DFT results

PBEsol run on thortveitite-type indium germanate (C2/m, #12), uniaxial strain ε = +1% along [001] (remark: doubtful) finished: lowest ω_opt(Γ) (< 0 if imaginary) = -64.90 cm^-1
PET-OMat-S (machine-learned potential) run on GeBi2S2Te2 (Imm2) finished: lowest ω_opt(Γ) (< 0 if imaginary) = -100.7 cm^-1
CHGNet 0.3.0+D3(BJ) (machine-learned potential) run on CdZnSe2 (P3m1) finished: lowest ω_opt(Γ) (< 0 if imaginary) = 32.62 cm^-1
PET-OMat-S (machine-learned potential) run on ordered In0.5Ga0.5Sb (P3m1, #156) finished: lowest ω_opt(Γ) (< 0 if imaginary) = 32.11 cm^-1
PBEsol run on In2AlAs2Sb (P3m1), -2.4% biaxial strain in the (0001) plane, other dimensions held finished: lowest ω_opt(Γ) (< 0 if imaginary) = 29.13 cm^-1
MACE-MPA-0 (machine-learned potential) run on ordered Sn0.25Ge0.5Si0.25O2 (C2, #5) finished: lowest ω_opt(Γ) (< 0 if imaginary) = 66.21 cm^-1
PET-OMat-S+D3(BJ) (machine-learned potential) run on ZnSnS3 (R-3) finished: lowest ω_opt(Γ) (< 0 if imaginary) = 64.24 cm^-1
SevenNet-l3i5 (machine-learned potential) run on AgBiS2 (R-3m) finished: lowest ω_opt(Γ) (< 0 if imaginary) = 48.61 cm^-1